Simulation summary

Q: What does DFT-r2SCAN give for ZnHf6N3 (P21/m)?
A: The density is 12.84 g/cm³, the energy above competing phases is 93 meV/atom, the cohesive energy is 6.60 eV/atom and the states at Fermi level is 0.44 per eV per atom.

Task: estimate the DFT-r2SCAN result for YMgPd (P-62m).
Answer: density 5.62 g/cm³, energy above competing phases -18 meV/atom, cohesive energy 4.01 eV/atom and states at Fermi level 0.82 per eV per atom